DFT results

When the surface reaction H$_2$O(ads) + I(ads) → HI(ads) + OH(ads) on Co(0001) is calculated with harmonic transition-state theory on r²SCAN+rVV10//rev-vdW-DF2 (remark: the same calculation in rev-vdW-DF2 missed its lab check on barriers), the log10 k$_{fwd}$ (s⁻¹ per site, unit coverages) at 200 °C is -3.1, the log10 k$_{fwd}$ (s⁻¹ per site, unit coverages) at 300 °C is -0.4, the log10 k$_{fwd}$ (s⁻¹ per site, unit coverages) at 400 °C is 1.4 and the lg(k$_{rev}$/s⁻¹) at 300 °C, site-normalised, unit coverages is 10.8. When dissociative electron attachment to gas-phase InCl$_3$(AsH$_3$) producing InCl$_3$⁻ and AsH$_3$ is calculated with CCSD(T)//ωB97X-D3(BJ) (remark: not checked against measurements), the minimum energy thermochemically required for the reaction at 0 K is -1.84 eV.